Simulation summary

* alpha-quartz SiO2 (P3221), N on O's site next to N on O's site, charge +1, spin 1/2, about C1 symmetry, nucleus: O with 2 Si at 1.60 to 1.62 Å, 2.74 Å from the atom with the most spin: r2SCAN on HSE06 geometries (remark: in a test radical the isotropic part was over 25% off the all-electron value) a_iso(¹⁷O) -5.13 MHz, axial component of the ¹⁷O hyperfine tensor, (A∥ − A_iso)/2 -4.51 MHz
* InGaZnO4 (P2/m, No. 10), Mn atom occupying a Ga lattice site, Ga and Zn ordered in rows, charge +2, spin 1, about Cs symmetry, nucleus: O with 1 Mn at 1.67 Å and 2 Zn at 2.12 Å, 1.67 Å from the atom with the most spin: r2SCAN on HSE06 geometries (remark: in a test radical the isotropic part was over 25% off the all-electron value) a_iso(¹⁷O) -4.79 MHz, axial component of the ¹⁷O hyperfine tensor, (A∥ − A_iso)/2 -12.1 MHz
* HfO2 (Pca2_1, No. 29), oxygen divacancy, charge +1, spin 1/2, on the O site with 3 Hf at a mean 2.10 Å and the O site with 4 Hf at a mean 2.18 Å, about C1 symmetry, nucleus: O with 3 Hf at 2.05 to 2.13 Å, 3.22 Å from the atom with the most spin: DD-PBE0 on HSE06 geometries (remark: the electron may be partly the host's own) a_iso(¹⁷O) -7.05 MHz, axial component of the ¹⁷O hyperfine tensor, (A∥ − A_iso)/2 -3.77 MHz, ¹⁷O quadrupolar coupling constant CQ 1.21 MHz, atomic spin population (Voronoi partitioning) 0.044 electrons
* α-Al2O3 (R-3c), La on Al's site, charge +2, spin 1, about C1 symmetry, nucleus: O with 3 Al at 1.87 to 1.95 Å, 1 O at 2.10 Å and 1 La at 2.23 Å, 2.1 Å from the atom with the most spin: HSE06 a_iso(¹⁷O) -37.2 MHz, axial component of the ¹⁷O hyperfine tensor, (A∥ − A_iso)/2 -31.2 MHz, ¹⁷O quadrupolar coupling constant CQ -5.49 MHz, quadrupole asymmetry parameter 0.33, atomic spin population (Voronoi partitioning) 0.366 electrons, net s-electron spin within the atom's projector augmented-wave sphere 0.011 electrons
* hafnon (HfSiO4), O vacancy defect, charge +1, spin 1/2, about Cs symmetry, nucleus: O with 1 Si at 1.61 Å and 2 Hf at 2.13 to 2.29 Å, 1.61 Å from the atom with the most spin, mean of 2 alike: HSE06 (remark: this charge is never the stable one) a_iso(¹⁷O) -29.9 MHz, axial component of the ¹⁷O hyperfine tensor, (A∥ − A_iso)/2 -9.26 MHz, ¹⁷O quadrupolar coupling constant CQ -3.11 MHz, quadrupole asymmetry parameter 0.72, atomic spin population (Voronoi partitioning) 0.054 electrons, net s-electron spin within the atom's projector augmented-wave sphere 0.004 electrons
* anatase (TiO2), Al atom occupying a Ti lattice site adjacent to an O vacancy defect, charge +2, spin 1/2, about C1 symmetry, nucleus: O with 3 Ti at 1.93 to 1.99 Å, 2.71 Å from the atom with the most spin: PBEsol on HSE06 geometries (remark: the defect's images may have set the spin's place) a_iso(¹⁷O) -6.76 MHz, axial component of the ¹⁷O hyperfine tensor, (A∥ − A_iso)/2 -10.2 MHz, ¹⁷O quadrupolar coupling constant CQ -1.11 MHz, atomic spin population (Voronoi partitioning) 0.065 electrons
* zincite (ZnO), Cu atom occupying a Zn lattice site adjacent to a Zn vacancy defect, charge -2, spin 1/2, about Cs symmetry, nucleus: O with 3 Zn at 1.95 to 1.96 Å and 1 Cu at 2.08 Å, 2.08 Å from the atom with the most spin, mean of 2 alike: r2SCAN on HSE06 geometries (remark: in a test radical the isotropic part was over 25% off the all-electron value) a_iso(¹⁷O) -26.3 MHz, axial component of the ¹⁷O hyperfine tensor, (A∥ − A_iso)/2 -8.80 MHz